Q: What does r2SCAN give for W$_3$MoAl$_2$C$_2$ (P3m1)?
A: The E$_f$ is -0.05 eV per atom.

Q: What does r2SCAN give for Ti$_2$AgNiAl$_2$ (P$\bar{6}$m2)?
A: The E$_f$ is -0.30 eV per atom.

Task: estimate the PET-MAD-S 1.6 (machine-learned potential) result for Ba2CaSnSe3S (Pm).
Answer: E$_f$ -1.86 eV per atom

Task: estimate the evGW0@r²SCAN result for GeAs$_2$Te$_4$ (R$\bar{3}$m) (under biaxial strain of +2.4% in the (0001) plane) (remark: doubtful).
Answer: calculated E$_g$ 0.31 eV

Task: estimate the HSE06 result for ScHfAl4 (F-43m).
Answer: lowest optical-branch frequency at the BZ center (negative for an imaginary mode) 147.6 cm^-1

Q: What does HISS give for SrPtGa2Si (I4mm) (on the lattice of SrPtAl2Si)?
A: The DOS within ~0.2 eV of E$_F$ is 0.294 states/eV per atom.

Task: estimate the PET-MAD-S 1.6 (machine-learned potential) result for InGa$_2$AlSb$_4$ (R3m).
Answer: cell volume per atom 30.6 Å³ per atom

Task: estimate the r²SCAN+D3(BJ)-ATM result for ZnGa$_2$SiO$_6$ (P$\bar{3}$m1) (in the unit cell of ZnGa$_2$GeO$_6$).
Answer: calculated E$_g$ 0.89 eV

Q: What does r2SCAN give for Nb$_2$BSb (P6$_3$/mmc)?
A: The DOS within ~0.2 eV of E$_F$ is 0.332 states/eV per atom.

Q: What does DSH give for Cd3PBrI2 (Pm) (+1.5% uniaxial strain along [010], other dimensions held)?
A: The calculated E$_g$ is 2.92 eV.

Q: What does DD-r²SCANH give for Ba$_3$Ga$_4$O$_9$ (R$\bar{3}$m)?
A: The calculated E$_g$ is 4.83 eV.

Task: estimate the rVV10 result for BrF$_5$ (Cmc2$_1$) (remark: doubtful: it relaxed to a cell whose proportions differ from the given one's by over 8%).
Answer: lowest optical-branch frequency at the BZ center (negative for an imaginary mode) -38.33 cm^-1